crystal & system & method & remark & result \\
\hline
clean Ru(0001) surface & C atom (bonded to H and 2 C; one of 3 alike) of intact adsorbed benzene, adsorbate coverage of 0.99 per nm² & RPBE ΔSCF on r2SCAN+rVV10 geometries & not checked against measurements & core-level C 1s binding-energy shift (relative to C bonded to H and 2 C in gaseous C6H6, after adding the adsorbate-free surface's work function) -0.86 eV \\
α-cristobalite SiO2(101) with 4.9 single silanols per nm² & C atom (in a molecule with no bond to the surface; bonded to 2 H and 2 C; one of 2 alike) of intact adsorbed (benzene)(1,3-cyclohexadiene)ruthenium, coverage 0.61 per nm² & HSE06 ΔSCF on r2SCAN+rVV10 geometries & not checked against measurements & core-level C 1s binding-energy shift (relative to C bonded to 2 H and 2 C in gaseous Ru(C6H6)(chd)) 0.25 eV \\
Mo(110), with half a layer of O in threefold hollows (2×1) & C atom (bonded to 3 H and C; one of 2 alike) of intact adsorbed 3-hexyne, coverage 0.89 per nm² & r2SCAN ΔSCF on r2SCAN+rVV10 geometries & not checked against measurements; a bond of the surface opens & core-level C 1s binding-energy shift (relative to C bonded to 3 H and C in gaseous hexyne, after adding the adsorbate-free surface's work function) -1.12 eV; initial-state part of the C 1s shift (relative to C bonded to 3 H and C in gaseous hexyne, after adding the adsorbate-free surface's work function) 0.62 eV; final-state (screening) part of the C 1s shift (relative to C bonded to 3 H and C in gaseous hexyne, after adding the adsorbate-free surface's work function) -1.74 eV \\
hydroxyl-covered monoclinic HfO₂(1̄11) with OH densities of 2.3 nm⁻² (terminal) and 2.3 nm⁻² (bridging) & C atom (bonded to 3 H and C) of intact adsorbed MeCHO, adsorbate coverage of 0.76 per nm² & HSE06 ΔSCF on r2SCAN+rVV10 geometries & not checked against measurements; a bond of the surface opens & core-level C 1s binding-energy shift (relative to C bonded to 3 H and C in gaseous MeCHO) -1.89 eV \\
bare α-Al₂O₃ (0001) substrate & C atom (in C2F3O2; bonded to 3 F and C) of reacted CF3COOH (split into C2F3O2 (on Al) and H (on O)), adsorbate coverage of 0.73 per nm² & PBEsol ΔSCF on r2SCAN+rVV10 geometries & not checked against measurements; other products may be lower; less sure, as electrons probably drifted into a level that the hole pulls down & ΔBE(C 1s) vs. C bonded to 3 F and C in CF₃COOH(g) -1.16 eV \\
Si(100)-(2×1), with one OH and one H on each dimer, and every OH on the same side of the row & C atom (in C2H4; bonded to 2 H and C, and to Si of the surface; one of 2 alike) of reacted C2H4 (inserted into a surface Si-Si bond), coverage 0.85 per nm² & r2SCAN ΔSCF on r2SCAN+rVV10 geometries & not checked against measurements; other products may be lower & ΔBE(C 1s) vs. C bonded to 2 H and C in C₂H₄(g) -2.26 eV; C 1s chemical shift in the initial-state approximation, referenced to carbon bonded to 2 H and one C in the free C₂H₄ molecule 0.14 eV; C 1s BE shift due to final-state effects (ref. C bound to 2 H and C in C₂H₄ vapour) -2.40 eV \\
cubic diamond (C) & substitutional Si atom neighboring a H interstitial, charge -1, atom: C with 3 C at 1.49 to 1.54 Å and 1 Si at 1.74 Å, 1.7 Å from the defect & PBEsol ΔSCF on r2SCAN geometries & such values missed their lab check & ΔBE(C 1s) vs. defect-free bulk -2.56 eV \\
Si₀.₅Ge₀.₅(100)-(2×1) with the dangling bond of every dimer atom saturated by one H & C atom (in C2H6Al; bonded to 3 H and Al; one of 2 alike) of reacted AlMe3 (split into C2H6Al (on Ge) and CH3 (on Si)), adsorbate coverage of 0.82 per nm² & PBEsol ΔSCF on r2SCAN+rVV10 geometries & not checked against measurements; one random arrangement of the alloy; other products may be lower & C 1s core-level shift (CLS) referenced to C coordinated by 3 H and Al in the free AlMe3 molecule -1.37 eV \\